Calculated properties

r²SCAN run on Al3MgSc12 (space group #123) finished: heat of formation = -0.2 eV atom⁻¹
r²SCAN run on Nb2PdIn (space group Pmma) finished: Bader partial charge averaged over Nb sites = 0.31 e, Bader partial charge averaged over Pd sites = -0.84 e, Bader partial charge averaged over In sites = 0.23 e
r²SCAN shifted to the HSE06 gap run on BaCa2Si3O9 (space group P-1) finished: refractive index n at 36° from [010] (λ = 589 nm) = 1.69, refractive index (589 nm, 37° from c) = 1.69, real part of the refractive index at 589 nm with the electric field 37° off the a axis = 1.70
r²SCAN run on BaPt2GeSb (space group P21/m) finished: interband imaginary permittivity ε″ at 3 eV = 6.3, interband imaginary permittivity ε″ at 5 eV = 7.7
r²SCAN+rVV10 run on C14H6CoKN2O8 (space group I41/a) finished: K_0 = 23 GPa
HSE06 run on PtCuSbO6 (space group #163) finished: theoretical minimum direct band gap = 0.29 eV
r²SCAN run on InAuAg2Ba (space group #44) finished: second-order elastic constant C44 = 21.2 GPa, second-order elastic constant C55 = 21.7 GPa, second-order elastic constant C66 = 10.9 GPa
r²SCAN run on SrSeO4 (space group #64) finished: m_e* along a = 0.54 m0, m_e*[001] = 0.55 m0, conduction-band effective mass along b = 0.63 m0
r²SCAN run on Ag4BiP10 (space group R3m) finished: nearest-neighbour P–P distance = 2.18 Å, Ag–P nearest-neighbor distance = 2.48 Å, Bi–P nearest-neighbor distance = 2.81 Å
r²SCAN run on Na2IrTeO6 (space group R3) finished: saturation magnetisation μ_0M_s = 0.092 T
r²SCAN+rVV10 run on C30H48O2 (space group #2) finished: Bader partial charge averaged over C sites = 0.07 e, Bader partial charge averaged over H sites = 0.00 e, Bader partial charge averaged over O sites = -1.16 e
r²SCAN run on TlPt5P (space group #123) finished: interband imaginary permittivity ε″ at 0.5 eV = 12, interband imaginary permittivity ε″ at 0.75 eV = 24, interband imaginary permittivity ε″ at 1 eV = 54, interband imaginary permittivity ε″ at 1.25 eV = 41, interband imaginary permittivity ε″ at 1.5 eV = 35, interband imaginary permittivity ε″ at 2 eV = 29